We ran PET-OMAD-S (machine-learned potential) on AlCoRuTa (space group P4mm, #99) and found that its cell volume per atom is 13.6 A^3/atom.